gas-phase dissociative electron attachment e⁻ + SiMe2I → SiMeI + CH3⁻
functional: B2GP-PLYP-D3(BJ)//ωB97X-D3(BJ)
remark: not checked against measurements
thermodynamic energy threshold E_thr at 0 K: 2.46 eV

the gas-phase dissociative ionization e⁻ + tBuSH → CH3C(CH2)(CH3)SH⁺ (rearranged) + H + 2 e⁻, parent molecule: tert-butanethiol
functional: CCSD(T)//ωB97X-D3(BJ)
remark: not checked against measurements
thermodynamic energy threshold E_thr at 0 K: 10.52 eV

gas-phase reaction e + CrO2(NH2)2 → NH2⁺ + CrO2(NH2) + 2e
functional: PBE0-D3(BJ)//ωB97X-D3(BJ)
remark: not checked against measurements; the double hybrid and the other functionals disagree; a structure keeps a stray imaginary mode
thermodynamic energy threshold E_thr at 0 K: 13.67 eV

the gas-phase dissociative electron attachment e⁻ + InHF2 → InF2⁻ + H
functional: PBE0-D3(BJ)//ωB97X-D3(BJ)
remark: not checked against measurements
thermodynamic energy threshold E_thr at 0 K: -0.29 eV